With r2SCAN+rVV10 with HSE06 band edges, we obtain for a cubic MgO(100)/cubic GeTe(100) heterostructure a valence offset (film less substrate) of -1.94 eV and a conduction offset (film less substrate) of 4.47 eV.
Calculations on a cubic ZnTe(110)/tetragonal TeO$_2$(101) heterostructure with r2SCAN+rVV10 with HSE06 band edges yield a valence offset (film less substrate) of 2.30 eV and a conduction offset (film less substrate) of 0.207 eV.
With r2SCAN+rVV10 with HSE06 band edges, we obtain for a cubic Xe(110)/hexagonal Ba$_4$Ta$_2$O$_9$(0001) heterostructure a valence offset (film less substrate) of -3.37 eV and a conduction offset (film less substrate) of -2.00 eV.
With r2SCAN+rVV10 with HSE06 band edges, we obtain for an orthorhombic Ca$_2$Sn(001)/cubic Si(100) heterostructure a valence offset (film less substrate) of 0.846 eV and a conduction offset (film less substrate) of 0.110 eV.
Calculations on a rhombohedral ZnCO$_3$(10$\bar{1}$4)/tetragonal CuBSe$_2$(110) heterostructure with r2SCAN+rVV10 with HSE06 band edges yield a valence offset (film less substrate) of -3.16 eV and a conduction offset (film less substrate) of 0.331 eV.
Calculations on a rhombohedral AlF$_3$(11$\bar{2}$0)/orthorhombic MgNb$_2$O$_6$(010) heterostructure, fit 2 with r2SCAN+rVV10 with HSE06 band edges yield a valence offset (film less substrate) of -2.54 eV and a conduction offset (film less substrate) of 3.03 eV.
With r2SCAN+rVV10 with HSE06 band edges, we obtain for an InSe(0001) [P6$_3$/mmc]/hexagonal MoS$_2$(0001) heterostructure a valence offset (film less substrate) of 0.0194 eV and a conduction offset (film less substrate) of -0.305 eV.
With r2SCAN+rVV10 with HSE06 band edges, we obtain for a cubic PbTe(100)/orthorhombic Si$_2$CN$_4$(100) heterostructure a valence offset (film less substrate) of 2.52 eV and a conduction offset (film less substrate) of -2.87 eV.
With r2SCAN+rVV10 with HSE06 band edges, we obtain for a cubic CaS(100)/monoclinic Al$_2$O$_3$(100) heterostructure a valence offset (film less substrate) of 2.76 eV and a conduction offset (film less substrate) of -0.481 eV.
With r2SCAN+rVV10 with HSE06 band edges, we obtain for a tetragonal CuAlS$_2$(103)/orthorhombic BiGaO$_3$(100) heterostructure a valence offset (film less substrate) of 1.45 eV and a conduction offset (film less substrate) of 1.65 eV.
Calculations on a cubic KZnF$_3$(110)/orthorhombic Sb$_2$Se$_3$(100) heterostructure with r2SCAN+rVV10 with HSE06 band edges yield a valence offset (film less substrate) of -3.04 eV and a conduction offset (film less substrate) of 2.00 eV.
Calculations on an orthorhombic NaMgF$_3$(001)/orthorhombic YFeO$_3$(100) heterostructure with r2SCAN+rVV10 with HSE06 band edges yield a valence offset (film less substrate) of -4.01 eV and a conduction offset (film less substrate) of 1.97 eV.
With r2SCAN+rVV10 with HSE06 band edges, we obtain for a TiO$_2$(112) [I4$_1$/amd]/tetragonal BiOCl(001) heterostructure a valence offset (film less substrate) of -0.309 eV and a conduction offset (film less substrate) of -0.0800 eV.
With r2SCAN+rVV10 with HSE06 band edges, we obtain for a cubic SrTiO$_3$(100)/orthorhombic Bi$_2$Al$_4$O$_9$(010) heterostructure, fit 4 a valence offset (film less substrate) of -0.137 eV and a conduction offset (film less substrate) of -0.661 eV.
Calculations on a rhombohedral RbSmSe$_2$(10$\bar{1}$4)/rhombohedral RbHoSe$_2$(10$\bar{1}$4) heterostructure with r2SCAN+rVV10 with HSE06 band edges (remark: 4f levels left out) yield a valence offset (film less substrate) of 0.0175 eV and a conduction offset (film less substrate) of -0.0351 eV.
With r2SCAN+rVV10 with HSE06 band edges, we obtain for a cubic KMgF$_3$(100)/cubic BaSnO$_3$(100) heterostructure a valence offset (film less substrate) of -3.55 eV and a conduction offset (film less substrate) of 3.66 eV.
Calculations on a cubic MgO(100)/cubic ErNiSb(100) heterostructure with r2SCAN+rVV10 with HSE06 band edges (remark: 4f levels left out) yield a valence offset (film less substrate) of -3.79 eV and a conduction offset (film less substrate) of 2.51 eV.
Calculations on a cubic BaF$_2$(110)/tetragonal Cu$_2$CdGeTe$_4$(110) heterostructure with r2SCAN+rVV10 with HSE06 band edges yield a valence offset (film less substrate) of -4.45 eV and a conduction offset (film less substrate) of 3.86 eV.
With r2SCAN+rVV10 with HSE06 band edges, we obtain for Pnma LaGaO3(110) on R-3m CsICl2(01-12) a valence offset (film less substrate) of -0.349 eV and a conduction offset (film less substrate) of 1.95 eV.
With r2SCAN+rVV10 with HSE06 band edges, we obtain for a rhombohedral Fe$_2$O$_3$(01$\bar{1}$2)/trigonal GeO$_2$(10$\bar{1}$0) heterostructure a valence offset (film less substrate) of 1.66 eV and a conduction offset (film less substrate) of -0.331 eV.
With r2SCAN+rVV10 with HSE06 band edges, we obtain for C2/m Al2O3(100) on F-43m SiGe(110), fit 2 a valence offset (film less substrate) of -3.02 eV and a conduction offset (film less substrate) of 2.61 eV.
Calculations on a cubic SrCl$_2$(111)/cubic CaF$_2$(111) heterostructure with r2SCAN+rVV10 with HSE06 band edges yield a valence offset (film less substrate) of 2.89 eV and a conduction offset (film less substrate) of 0.0490 eV.
With r2SCAN+rVV10 with HSE06 band edges, we obtain for P63/m Si3N4(11-20) on I-42d CuBS2(101) a valence offset (film less substrate) of -1.61 eV and a conduction offset (film less substrate) of 1.44 eV.
Calculations on Fm-3m MgO(100) on I-4 ZnIn2Se4(100) with r2SCAN+rVV10 with HSE06 band edges yield a valence offset (film less substrate) of 0.683 eV and a conduction offset (film less substrate) of 5.56 eV.